Calculated properties

1. the transition state of the gas-phase protolysis Pt(CH3)(cod)(OH) + H2O → Pt(cod)(OH)2 + CH4, singlet path; cod: 1,5-cyclooctadiene: ωB97X-D3(BJ) Pt-C distance (breaking bond) 2.44 Å, Pt-C Mayer bond order (breaking bond) 0.45, H-O distance (breaking bond) 1.25 Å, H-O Mayer bond order (breaking bond) 0.45, Pt-O distance (forming bond) 2.26 Å, Pt-O Mayer bond order (forming bond) 0.37
2. gas-phase silylation TS for Pt(CH3)2(CO)2 + Si2H6 → Pt(SiH3)(CH3)(CO)2 + SiH3CH3, step 1 of 2 along the singlet reaction coordinate: ωB97X-D3(BJ) Pt-C distance (bond that the reaction breaks) 2.13 Å, Pt-C Mayer bond order (bond that the reaction breaks) 0.82, Si-Si distance (bond that the reaction breaks) 2.44 Å, Si-Si Mayer bond order (bond that the reaction breaks) 0.88, Pt-Si distance (bond that the reaction forms) 2.73 Å, Pt-Si Mayer bond order (bond that the reaction forms) 0.21
3. transition state of the gas-phase protolysis Pt(MeCp)(CH3)3 + PH3 → Pt(CH3)3(PH2) + MeCpH, singlet path; MeCpH: 1-methylcyclopentadiene: ωB97X-D3(BJ) Pt-C distance (breaking bond) 2.45 Å, Pt-C Mayer bond order (breaking bond) 0.64, H-P distance (breaking bond) 1.76 Å, H-P Mayer bond order (breaking bond) 0.43, Pt-P distance (forming bond) 2.35 Å, Pt-P Mayer bond order (forming bond) 0.75
4. gas-phase protolysis Pt(MeCp)(CH3)2I + HI → Pt(MeCp)(CH3)I2 + CH4: ωB97X-D3(BJ) Pt-C distance (reacting bond in the first reactant) 2.06 Å, Pt-C Mayer bond order (reacting bond in the first reactant) 0.94, Hirshfeld charge on the Pt in the first reactant 0.45 e, H-I distance (reacting bond in the second reactant) 1.61 Å, H-I Mayer bond order (reacting bond in the second reactant) 0.99
5. gas-phase protolysis Pt(CH3)3Cp + CH3OH → Pt(CH3O)(CH3)3 + CpH: ωB97X-D3(BJ) Pt-C distance (reacting bond in the first reactant) 2.32 Å, Pt-C Mayer bond order (reacting bond in the first reactant) 1.37, Hirshfeld charge on the Pt in the first reactant 0.49 e, H-O distance (reacting bond in the second reactant) 0.96 Å, H-O Mayer bond order (reacting bond in the second reactant) 0.98
6. transition state of the gas-phase protolysis Pt(CH3)CpCl2 + HCl → PtCpCl3 + CH4, singlet-state reaction: ωB97X-D3(BJ) Pt-C distance (breaking bond) 2.83 Å, Pt-C Mayer bond order (breaking bond) 0.22, H-Cl distance (breaking bond) 2.62 Å, H-Cl Mayer bond order (breaking bond) 0.03, Pt-Cl distance (forming bond) 3.64 Å, Pt-Cl Mayer bond order (forming bond) 0.16
7. transition state of the gas-phase ligand exchange Pt(CH3)2(cod) + SiH2I2 → Pt(CH3)(cod)I + SiH2ICH3, singlet path, step 1 of 2; cod: 1,5-cyclooctadiene: ωB97X-D3(BJ) Pt-C distance (bond that the reaction breaks) 2.04 Å, Pt-C Mayer bond order (bond that the reaction breaks) 1.00, Si-I distance (bond that the reaction breaks) 2.66 Å, Si-I Mayer bond order (bond that the reaction breaks) 0.83, Pt-I distance (bond that the reaction forms) 3.83 Å, Pt-I Mayer bond order (bond that the reaction forms) 0.07
8. intermediate of the gas-phase protolysis Pt(MeCp)(CH3)2Cl + HCl → Pt(MeCp)(CH3)Cl2 + CH4, singlet state, with the old Pt-C and the new H-C as its only reacting bonds: ωB97X-D3(BJ) Pt-C distance (bond that the reaction breaks) 2.49 Å, Pt-C Mayer bond order (bond that the reaction breaks) 0.36, H-Cl distance (bond that the reaction breaks) 2.39 Å, H-Cl Mayer bond order (bond that the reaction breaks) 0.13, Pt-Cl distance (bond that the reaction forms) 3.54 Å, Pt-Cl Mayer bond order (bond that the reaction forms) 0.16